{"compound": "Sb substituting for Si on the film side of the interface between Si and amorphous Ti₀.₅₀Si₀.₅₀ (sample 3, site 4, coordinated by 7 Ti and 3 Si)", "method": "a tunnelling model on r²SCAN (VASP, relaxed)", "log10(ρc [Ω·cm²])": -9.39}
{"compound": "B-for-Si substitution in layer 1 of a-Co₀.₅₀Si₀.₅₀/Si interface sample 4 (site 3, NN: 3 Co + 2 Si)", "method": "a tunnelling model on r²SCAN (VASP, relaxed)", "log10(ρc [Ω·cm²])": -9.19}
{"compound": "O adlayer on a monolayer Pt film atop Ag on the Pd(111) substrate", "method": "PET-MAD (a learned potential)", "E_ads(O) at 1/4 ML [eV]": -1.81, "differential O adsorption energy from 1/4 to 1/2 ML [eV]": -0.976, "differential Ead of O (θ from 1/2 to 1 ML) [eV]": 0.365, "wavenumber of the perpendicular mode of adsorbed O at 1/4 ML [cm^-1]": 462}
{"compound": "S hopping along Sn(for Si¹⁺)-Se(for O)-Si⁴⁺ at a Si(111)/SiO2 interface, model C (across 20: Si-O-Si 135°)", "method": "PET-MAD (a learned potential)", "reaction energy ΔE for the diffusion step [eV]": -0.0543, "migration barrier Em [eV]": 0.951}